Computed values

Task: estimate the DFT (r2SCAN) result for LaPdInGa2 (space group I-4m2, no. 119) (in the LaPdHgGa2 lattice).
Answer: frequency of the lowest Γ-point optical mode (negative values denote imaginary frequencies) 33.84 cm-1

Q: What does DFT (PBEsol) give for AlBr2I (space group Cmcm, no. 63)?
A: The frequency of the lowest Γ-point optical mode (negative values denote imaginary frequencies) is -61.14 cm-1.

Q: What does MACE-MPA-0 (machine-learned potential) give for BaOsAsO6 (space group P312, no. 149) (remark: not the ground state)?
A: The frequency of the lowest Γ-point optical mode (negative values denote imaginary frequencies) is 77.30 cm-1.

Task: estimate the DFT (PBEsol) result for chalcopyrite AgAlSe2 (at p = 2 GPa).
Answer: frequency of the lowest Γ-point optical mode (negative values denote imaginary frequencies) 13.22 cm-1